First-principles data

r²SCAN+rVV10 gives a polar o-phase (Pca21) ZrO2 (100) film with 6 layers of metal ions and vacuum on both sides (polarization along c, H2O adsorbed on both sides, 2 per side per 26 Å² surface cell) (remark: not checked against measurements) an avg. M–H2O bond length (surface H2O, bound to 1 cation) of 2.35 angstrom and a mean Bader charge q_B of surface H2O ligands bound to 1 metal centre of 0.01 e.

r²SCAN+rVV10 predicts that a polar o-phase (Pca21) Hf0.5Zr0.5O2 (011) film with 8 layers of metal ions and vacuum on both sides (c-axis polarization, alternating hafnium and zirconium planes, H2O uptake of 3 per 37 Å² per side) (remark: not checked against measurements) has a mean bond distance of H2O with 1 neighboring cation at the surface with negative polarization charge of 2.34 angstrom and a Bader charge averaged over H2O species bonded to 1 cation at the surface with negative bound charge of 0.01 e.